Calculated properties

When the etch step (*Ge)2(*GeH)Ge(OH) + H2O(g) → (*Ge)(*GeH)Ge(OH)2 + *GeH (H2O breaking the Ge-Ge back bond) on (100) face of germanium in the 2×1 reconstruction, with each dimer passivated by one OH and one H and OH confined to one side of the row (the Ge atom with initial neighbours O 1.80 Å, Ge 2.44 Å, Ge 2.45 Å, Ge 2.52 Å, cleaving its 2.45 Å bond, 1.28 nm² slab cell) is calculated with r2SCAN+rVV10 (remark: this method missed its lab check on barriers), the activation barrier relative to the adsorbed reactants is 1.63 eV, the ΔE_TS vs. isolated reactants is 0.92 eV and the E_a (reverse) is 0.77 eV.
We ran r2SCAN+rVV10 on the reaction O-H* + O-WCl5* → (O)2WCl4* + HCl (later ligand exchange; following O-H* + WCl6 → O-WCl5* + HCl; the grafted W is bonded to one O of the surface) on a-SiO₂ with 4.1 OH/nm² (slab model with a 1.45 nm² lateral cell) (remark: this method missed its lab check on barriers; may be largely strain; one patch of a glass that a learned potential made) and found that its activation energy is 1.86 eV and its reverse barrier from the adsorbed products is 1.35 eV.